Simulation summary

At the HSE level, arsenopyrite-type RuSbTe (space group P21/c) shows a calculated electronic band gap of 1.23 eV. When it is measured, the band gap is 0.5 eV (thermal gap, from data above 500 K, resistivity vs temperature).